DFT results

formula; symmetry; system; theory; remark; result
Ba2Sr2AsSbBr2; P2/m, monoclinic; -; PET-MAD-S 1.6 (machine-learned potential); -; incompressibility 25 GPa
Nb10CoRh; C2/m, monoclinic; +1.5% biaxial strain in the (100) plane; PBEsol; -; lowest Γ-point phonon frequency excluding acoustic modes (imaginary reported as negative) -56.65 cm^-1
ordered BeHgS0.5Te1.5; Pmm2, orthorhombic; -2% biaxial strain in the (001) plane; r2SCAN; -; cell volume per atom 25.7 Å³ per atom
TiSiC2; P-4m2, tetragonal; -; PET-OMAD-S (machine-learned potential); -; incompressibility 184 GPa
Sc6Zn2CO; Fm-3m; -; SevenNet-0 (machine-learned potential); doubtful: the cell and its end members may not have kept one structure; excess enthalpy over a mechanical mixture of Pm-3m Sc3ZnO and Pm-3m Sc3ZnC -39.13 meV per atom
BaAsF; Cmcm; -; PET-MAD-S 1.6 (machine-learned potential); -; lowest Γ-point phonon frequency excluding acoustic modes (imaginary reported as negative) 71.27 cm^-1
MgCd2S2Se; I-4m2; +2.4% biaxial strain in the (001) plane; r2SCAN; -; out-of-plane strain normal to (001) -3.808 %
Ba4Hf3O10; I4/mmm, tetragonal; +1.5% shear strain between [100] and [001]; vdW-DF2; -; "E_strain 0.723 meV per atom; shearing stress 0.941 GPa"
In2Ga2BAs5; I-4m2; +1.5% uniaxial strain along [110]; r2SCAN; -; "cell length a 3.988 Å; lattice parameter c 29.00 Å; calculated density 5.434 g/cm3; mean nearest-neighbor separation 2.421 Å; d_min(In–first shell) 2.593 Å; maximum distance from In to its first-shell neighbors 2.602 Å"
BVO4; I41/amd, tetragonal; on the lattice of BTaO4; DD-RSH-CAM; -; theoretical band-gap energy 2.35 eV
PbGe2Si5; P3m1; -; PET-OMat-S (machine-learned potential); -; formation enthalpy 0.16 eV atom⁻¹
PbCdSn2Te4; P2/m, monoclinic; -2.4% uniaxial strain along [001], other dimensions held; PBEsol; -; lowest Γ-point phonon frequency excluding acoustic modes (imaginary reported as negative) 23.57 cm^-1
PtIr3Ge2Si2; Amm2, orthorhombic; -; PBEsol; -; elastic Debye temperature θ_D 310.3 K
Sc2ZrAuCu2Al3; Amm2, orthorhombic; -; vdW-DF3-opt2; -; cell volume per atom 17.1 Å³ per atom
MgZnTe2; R3m; -; r2SCAN; -; formation enthalpy -0.79 eV atom⁻¹
MnCrAl; P4/nmm, tetragonal; -; PET-OMat-S (machine-learned potential); -; incompressibility 173 GPa
HfTe; I41md, tetragonal; -; HSE06; -; cell volume per atom 23.3 Å³ per atom
WNb4; C2/m, monoclinic; -; PBEsol; -; cell volume per atom 17.1 Å³ per atom
ZrTe; P4/nmm; -; PBEsol; -; lowest Γ-point phonon frequency excluding acoustic modes (imaginary reported as negative) 65.44 cm^-1
BaMgTe2; P4/mmm, tetragonal; -; LDA; -; cell volume per atom 34.5 Å³ per atom
CsTlIn2I4; P2/m, monoclinic; -; SCAN0; -; theoretical min. direct gap 3.577 eV
SrYPt2; Amm2, orthorhombic; on the lattice of CaYPt2; PBEsol; -; "λ_e-ph 0.232; electron mean free path λ (300 K) 11.69 nm"
Sr2GaO4; I4/mmm, tetragonal; -; HSE06; -; theoretical band-gap energy 0.00 eV
Ga2SbTe4; I4/m, tetragonal; -; r2SCAN; -; "mean density of states in a window of roughly ±0.4 eV centred on E_F 0.519 states/eV per atom; maximum zone-centre phonon frequency ω_max of the modelled cell 224.6 cm^-1"
gold (Au); -; +3% uniaxial strain along [001]; HISS; -; "mean density of states in a window of roughly ±0.2 eV centred on E_F 0.222 states/eV per atom; average v_F 17.30 10⁵ m/s; E_strain 2.248 meV per atom; axial stress under uniaxial loading (tensile positive) 1.289 GPa"
RuRh2Zn; P4/mmm; -; SCAN; -; theoretical band-gap energy 0.00 eV
In2GaN3; Pm, monoclinic; -; SevenNet-0 (machine-learned potential); -; cell volume per atom 14.6 Å³ per atom
ZrVSn; P4/nmm, tetragonal; on the lattice of ZrTiSn; PBEsol; -; "phonon-limited basal-plane resistivity at 300 K 56.12 μΩ cm; c-axis ρ_e-ph at 300 K 110.0 μΩ cm; λ_e-ph 0.471; electron mean free path λ (300 K) 3.338 nm"
Pb6CdSTe6; R3m, rhombohedral; +1.5% biaxial strain in the (0001) plane, other dimensions held; HSE06; without LO-TO splitting; highest-frequency Γ mode without LO–TO splitting 183 cm^-1
CaCoCu2O4; P4/mmm; -; CHGNet 0.3.0 (machine-learned potential); -; cell volume per atom 12.5 Å³ per atom
GdCuO2; P63/mmc, hexagonal; -2% biaxial strain in the (0001) plane; DD-r²SCANH; -; net spin moment 1.75 Bohr magnetons per atom
SnPtS2Se2; Imm2; -; PBEsol; -; electron effective mass m* 0.38 m_e